DFT results

Germanium on the sulfur site (GeS) in zincblende beryllium monosulfide [F-43m] (1 in 27) was studied in DFT (PBEsol), where its substitution energy E_sub equals 5.6 eV. Tin on the aluminum site (SnAl) in AlIr7 [Fm-3m] (1 in 4) was studied in mBEEF (remark: doubtful: it includes the strain energy of another functional's geometry), where its substitution energy E_sub equals 2.4 eV. Within vdW-DF-cx, germanium on the aluminum site (GeAl) in Al2Ni3Sr [P6/mmm] (1 in 12) (remark: doubtful: it includes the strain energy of another functional's geometry) is found to have a substitution energy E_sub of -0.1 eV. Germanium on the arsenic site (Ge_{As}) (next to 2 As and 8 V) in V5As3 [C2/c] (1 in 12) was studied in SevenNet-0 (machine-learned potential), where its substitution energy E_sub equals -0.4 eV. Within DFT (PBEsol), cobalt on the iridium site (CoIr) in IrCa4 [Pm-3m] (1 in 8) is found to have a substitution energy E_sub of 1.5 eV. Silicon on the arsenic site (SiAs) (next to 2 Bi and 4 Sb) in BiSbAs2 [Pm] (1 in 16) was studied in r2SCAN+SOC (remark: doubtful: it includes the strain energy of another functional's geometry), where its substitution energy E_sub equals 0.8 eV. Within DFT (LDA), indium on the gallium site (InGa) in Ga2Ni3La2 [P2_1/m] (1 in 8) (remark: doubtful: it includes the strain energy of another functional's geometry) is found to have a substitution energy E_sub of 0.5 eV. Within WC, indium on the tin site (InSn) in SnTe3 [P4/mmm] (1 in 8) (remark: doubtful: it includes the strain energy of another functional's geometry) is found to have a substitution energy E_sub of 0.1 eV.